Task: estimate the PBEsol result for Zr3Mg (space group Pmmm).
Answer: near-Fermi-level density of states (DOS, window half-width ≈ 0.2 eV) 1.036 states/eV per atom, GH 34.30 GPa, E_VRH 89.64 GPa, orientationally averaged unscreened plasma frequency 3.532 eV, direction-averaged resistivity scaling figure of merit (ρ0λ) 13.43 10⁻¹⁶ Ω m² and VRH Poisson's ratio 0.307